| Formula | Symmetry | Method | Magnetic moment per atom [μB/atom] |
|---|---|---|---|
| cubic OsEu2H6 | No. 225 | r2SCAN | 1.56 |
| monoclinic CaSbS2Br | No. 12 | r2SCAN+rVV10 | 0.00 |